With r²SCAN+D3(BJ), we obtain for a neutral S-on-Sn antisite in CaAg2SnS4 [I-42m] (32-atom cell, from the pure elements) a formation energy of 3.64 eV. With hybrid DFT (HSE06), we obtain for a (110)-oriented surface of Mg3IrAu2 intermetallic [P4/mmm] (13.4 Å film) a density of states within about 0.2 eV of the Fermi level of 0.273 states/eV per atom.